{"compound": "wurtzite cadmium(II) sulfide", "space_group": "#186", "system": "at a pressure of 1.5 GPa", "method": "DFT-r2SCAN", "change in cell volume [%]": -2.293}
{"compound": "tetragonal IrAgCu2", "space_group": "#123", "system": "at a pressure of 5 GPa", "method": "DFT-r2SCAN", "change in cell volume [%]": -2.671}
{"compound": "trigonal BaCaAu2Ag2", "space_group": "#164", "system": "at a pressure of 8 GPa", "method": "DFT-r2SCAN", "change in cell volume [%]": -11.72}
{"compound": "rhombohedral ordered MgS0.5Se0.5", "space_group": "#166", "system": "at a pressure of 5 GPa", "method": "DFT-r2SCAN", "change in cell volume [%]": -5.823}
{"compound": "trigonal Ni2AuSn2", "space_group": "#156", "system": "at a pressure of 9 GPa", "method": "DFT-r2SCAN", "change in cell volume [%]": -5.761}
{"compound": "tetragonal Tl2CdZnF6", "space_group": "#123", "system": "at a pressure of 4 GPa", "method": "DFT-r2SCAN", "change in cell volume [%]": -4.643}
{"compound": "tetragonal Mg2AuGaSe4", "space_group": "#121", "system": "at a pressure of 2 GPa", "method": "DFT-HSE06", "change in cell volume [%]": -3.300}
{"compound": "tetragonal CdSiN2", "space_group": "#122", "system": "at a pressure of 6 GPa", "method": "DFT-r2SCAN", "change in cell volume [%]": -2.888}
{"compound": "monoclinic ordered ScAl0.25Ga0.75", "space_group": "#8", "system": "at a pressure of 5 GPa", "method": "DFT-r2SCAN", "change in cell volume [%]": -5.810}
{"compound": "3R-tantalum diselenide", "system": "at a pressure of 2 GPa", "method": "r2SCAN+D3(BJ)", "change in cell volume [%]": -4.153}
{"compound": "tetragonal MgAg2SiS4", "space_group": "#121", "system": "at a pressure of 4 GPa", "method": "DFT-r2SCAN", "change in cell volume [%]": -5.347}
{"compound": "NiAs-type AlP", "space_group": "P63/mmc", "system": "at 4 GPa", "method": "DFT-r2SCAN", "change in cell volume [%]": -3.227}